Simulation summary

formula  symmetry  theory  calculated optical absorption onset relative to E_g [eV]  optical absorption edge at 10 μm⁻¹ (direct transitions only) [eV]  direct absorption coefficient at 589 nm [per μm]  theoretical maximum power conversion efficiency of a 0.5 μm thick solar cell from direct absorption [%]
monoclinic Bi2MnSe4 (manganese bismuth selenide)  C2/m, no. 12  r²SCAN+rVV10 shifted to the HSE06 gap  0.39  2.08  11  19.8
monoclinic NpBaK2Te4  P2/m, no. 10  r²SCAN+rVV10 shifted to the HSE06 gap  0.40  1.70  13  21.3
rhombohedral PaOTeBr  R3m, no. 160  r²SCAN+rVV10 shifted to the HSE06 gap  0.06  1.30  39  26.4
monoclinic Pb2O2HI  C2/m, no. 12  r²SCAN shifted to the HSE06 gap with spin–orbit coupling  0.29  3.23  0.00  7.6